First-principles data

According to r2SCAN meta-GGA, the W-Ni-Pt-Cu compound WNi₃Pt₃Cu₅ in Cm has a formation energy from the elements of -0.09 eV/atom.

According to HSE06 hybrid DFT, the Co-Pd compound Co₁₁Pd₃ in P3m1 (remark: doubtful) has a formation energy from the elements of -0.19 eV/atom.